Relaxed structures from a DFT study of the gas-phase silylation Cu(dmap)2 + SiHCl3 → Cu(SiCl3)(dmap) + Hdmap; Hdmap: 1-dimethylamino-2-propanol, dmap: 1-dimethylamino-2-propoxide

They can include metastable forms and fragments. Learned potentials proposed many of the starting structures.

A free molecule (5 C, 3 Cl, 1 Cu, 12 H, 1 N, 1 O and 1 Si atoms, doublet), relaxed in ωB97X-D3(BJ):
24
pbc="F F F"
Cu 0.485 -1.443 0.447
C 2.699 1.263 -1.492
H 2.549 2.32 -1.766
H 2.546 0.636 -2.384
H 3.739 1.135 -1.158
C 1.748 0.833 -0.379
H 1.931 1.492 0.497
O 1.959 -0.506 -0.028
C 0.288 0.987 -0.81
H 0.16 0.512 -1.795
H -0.036 2.042 -0.888
N -0.592 0.255 0.139
C -0.684 0.936 1.443
H 0.317 1.044 1.88
H -1.136 1.936 1.323
H -1.306 0.334 2.119
C -1.934 0.054 -0.429
H -2.562 -0.486 0.292
H -2.402 1.027 -0.658
H -1.862 -0.542 -1.348
Cl -2.35 -2.347 2.53
Si -1.03 -3.047 1.081
Cl -2.26 -3.641 -0.479
Cl -0.267 -4.794 1.865

The products' complex (10 C, 3 Cl, 1 Cu, 25 H, 2 N, 2 O and 1 Si atoms, doublet), relaxed in ωB97X-D3(BJ):
44
pbc="F F F"
Cu -0.361 -0.373 -0.341
C 1.898 2.723 -1.889
H 1.649 3.633 -2.46
H 2.352 1.988 -2.574
H 2.646 2.985 -1.126
C 0.667 2.12 -1.217
H 0.24 2.9 -0.545
O 0.995 0.984 -0.483
C -0.392 1.75 -2.255
H 0.085 1.142 -3.04
H -0.841 2.642 -2.733
N -1.451 0.912 -1.652
C -2.286 1.672 -0.71
H -2.8 2.509 -1.22
H -1.667 2.081 0.099
H -3.041 0.999 -0.279
C -2.298 0.349 -2.712
H -1.689 -0.269 -3.383
H -2.774 1.159 -3.295
H -3.082 -0.279 -2.272
C 3.221 -2.437 1.569
H 3.483 -2.435 2.639
H 4.141 -2.296 0.982
H 2.798 -3.42 1.311
C 2.22 -1.337 1.239
H 2.67 -0.355 1.464
O 1.912 -1.395 -0.151
C 0.949 -1.52 2.072
H 0.535 -2.51 1.842
H 1.206 -1.5 3.149
N -0.106 -0.523 1.802
C 0.269 0.799 2.329
H 0.451 0.743 3.419
H 1.154 1.176 1.806
H -0.552 1.507 2.147
C -1.361 -0.948 2.442
H -2.17 -0.256 2.169
H -1.636 -1.955 2.108
H -1.257 -0.959 3.543
Cl -3.6 -2.122 -0.301
Si -1.553 -2.335 -0.71
H 1.934 -0.473 -0.492
Cl -1.501 -3.03 -2.667
Cl -1.058 -4.044 0.375

The reactants' complex (10 C, 3 Cl, 1 Cu, 25 H, 2 N, 2 O and 1 Si atoms, doublet), relaxed in ωB97X-D3(BJ):
44
pbc="F F F"
Cu -0.126 -0.016 -0.182
C -0.538 0.482 -4.197
H 0.169 0.418 -5.042
H -0.756 1.543 -3.993
H -1.478 -0.007 -4.492
C 0.016 -0.187 -2.94
H 0.232 -1.25 -3.201
O -0.897 -0.112 -1.891
C 1.338 0.472 -2.523
H 1.189 1.563 -2.487
H 2.161 0.258 -3.233
N 1.703 0.046 -1.158
C 2.15 -1.352 -1.108
H 2.331 -1.626 -0.059
H 1.372 -2.01 -1.518
H 3.081 -1.496 -1.688
C 2.719 0.914 -0.559
H 2.382 1.958 -0.605
H 2.851 0.631 0.493
H 3.681 0.829 -1.098
C 0.357 -0.681 3.843
H 0.025 0.29 4.239
H 1.452 -0.735 3.942
H -0.088 -1.481 4.458
C -0.032 -0.827 2.374
H 0.295 -1.844 2.05
O 0.575 0.15 1.576
C -1.549 -0.74 2.171
H -1.888 0.23 2.559
H -2.103 -1.539 2.699
N -1.835 -0.775 0.721
C -1.967 -2.149 0.219
H -1.083 -2.736 0.503
H -2.866 -2.638 0.64
H -2.034 -2.115 -0.877
C -3.01 0.019 0.346
H -3.933 -0.399 0.791
H -2.879 1.051 0.698
H -3.09 0.028 -0.749
Cl -0.336 2.82 0.031
Si 0.521 3.014 1.876
H 1.743 2.251 2.081
Cl 1.053 4.993 1.99
Cl -0.907 2.755 3.299

An intermediate (10 C, 3 Cl, 1 Cu, 25 H, 2 N, 2 O and 1 Si atoms, doublet), relaxed in ωB97X-D3(BJ):
44
pbc="F F F"
Cu -0.027 -0.111 -0.222
C -0.529 0.164 -4.179
H 0.158 0.313 -5.029
H -0.994 1.13 -3.923
H -1.325 -0.527 -4.493
C 0.195 -0.403 -2.96
H 0.653 -1.372 -3.263
O -0.694 -0.6 -1.9
C 1.319 0.54 -2.518
H 0.926 1.567 -2.469
H 2.179 0.526 -3.214
N 1.763 0.192 -1.148
C 2.45 -1.109 -1.105
H 2.727 -1.331 -0.065
H 1.782 -1.898 -1.472
H 3.364 -1.092 -1.727
C 2.64 1.238 -0.603
H 2.123 2.205 -0.628
H 2.897 1.001 0.438
H 3.569 1.31 -1.196
C 0.117 -0.411 4.032
H -0.063 0.668 4.157
H 1.158 -0.63 4.31
H -0.548 -0.956 4.719
C -0.148 -0.843 2.597
H 0.019 -1.928 2.507
O 0.793 -0.244 1.682
C -1.563 -0.494 2.142
H -1.731 0.582 2.299
H -2.311 -1.046 2.741
N -1.734 -0.772 0.705
C -1.822 -2.215 0.418
H -0.922 -2.733 0.776
H -2.709 -2.657 0.906
H -1.883 -2.342 -0.67
C -2.927 -0.094 0.168
H -3.844 -0.513 0.621
H -2.867 0.978 0.388
H -2.943 -0.234 -0.92
Cl -0.633 2.509 -0.083
Si 0.412 2.825 1.831
H 0.918 0.73 1.943
Cl 1.318 4.673 1.409
Cl -1.262 3.406 2.997
